Calculated properties

Formula & Symmetry & System & Method & Remark & Result \\
\hline
diamond (carbon) & - & interstitial Au diffusion, path: the lowest for long-range travel, charge -1 & PBEsol & - & diffusion barrier 7.10 eV \\
fcc iridium & - & vacancy-assisted diffusion of substitutional Si on Ir sites, path: the lowest for long-range travel & RPBE & - & diffusion barrier 1.58 eV \\
rhodium vacancy on the (100) face of fcc rhodium & - & ideal unreconstructed surface, larger cell, N$_{sites}$ = 175 & RPBE & the same calculation in r2SCAN missed its lab check on pure metals' adatoms & E$_m$ 0.91 eV \\
nickel disilicide (NiSi$_2$) & Fm-3m, #225 & native Ni interstitial (Ni$_\text{i}$) & r²SCAN & this method missed its lab check on diffusion in compounds & diffusion barrier 1.66 eV \\
Al$_2$Sc & Fd-3m, #227 & vacancy on the Al sublattice (VAl) & PBEsol & the same calculation in r2SCAN missed its lab check on diffusion in compounds & diffusion barrier 0.47 eV; activation energy for diffusion (formation + migration), stoichiometric crystal at 300 °C 1.98 eV \\
Mo adatom on Al-terminated A15 Mo3Al(111) & - & unreconstructed, termination with the lowest surface energy & PBEsol & the same calculation in r2SCAN missed its lab check on pure metals' adatoms; its lowest form is Mo on Al's site plus Al adatom; this ideal face wouldn't be stable in equilibrium & E$_m$ 2.01 eV; migration barrier counted from the lowest metastable state on its path 1.63 eV \\
hafnium diboride (HfB$_2$) & P6/mmm, #191 & interstitial Cu diffusion & r²SCAN & not checked against measurements & migration barrier within the (001) plane 2.66 eV; migration barrier in all three dimensions 2.91 eV; relative energy of the true interstitial configuration, referenced to the most stable configuration with the atom on a host site 2.29 eV; diffusion barrier between interstitial sites, excluding paths that rest on a host atom's site 0.37 eV \\
V_Si on Si-terminated C49-HfSi$_2$(021) & - & as-cleaved surface cell kept, top atoms shifted to the lowest minimum found & PBEsol & the same calculation in r2SCAN missed its lab check on pure metals' adatoms & migration barrier parallel to [100] 0.40 eV; E$_f$ + E$_m$, diffusion ∥ [100], stoichiometric, 300 °C 1.22 eV \\
nickel monosilicide (NiSi) & Pnma, #62 & Cu diffusion via vacancies, at a Si lattice site with a paired Si vacancy, cell axes ordered b < a < c & RPBE on r2SCAN geometries & not checked against measurements; activation energies built on it missed their lab check & E$_m$ along [010] 1.02 eV; upper bound on the migration barrier for three-dimensional diffusion 1.40 eV; E$_{saddle}$,max (solute hops) − E$_{min}$ (solute–vacancy pair) 0.45 eV \\
titanium nitride (TiN) & Fm-3m, #225 & Co diffusion via vacancies, substitutional on the Ti site, paired with V_Ti & r²SCAN & not checked against measurements; activation energies built on it missed their lab check & migration barrier in all three dimensions 3.13 eV; E$_{saddle}$,max (solute hops) − E$_{min}$ (solute–vacancy pair) 1.51 eV \\
diffusion of the Sc self-interstitial along the Σ5 (210)[001] symmetric tilt grain boundary in L12 Al3Sc & - & - & r²SCAN & not checked against measurements; the defect's lowest form includes an antisite, and might come apart; a path might leave an antisite behind; may depend on the cell's width & E$_m$ along [1-20] 2.66 eV; excess migration barrier over bulk for the easiest direction 1.14 eV; migration barrier in the easiest direction minus the bulk's, plus the segregation energy -2.45 eV \\
cobalt disilicide (CoSi$_2$) & Fm-3m, #225 & interstitial Mg diffusion & optB86b-vdW on r2SCAN geometries & not checked against measurements & migration barrier in all three dimensions 2.47 eV; solution energy at the highest saddle point, relative to bulk Mg 3.84 eV \\